Computed values

r2SCAN run on MnCo2ZnC (P4/mmm) finished: magnetisation = 1.21 T, spin polarisation at Fermi level = -54 %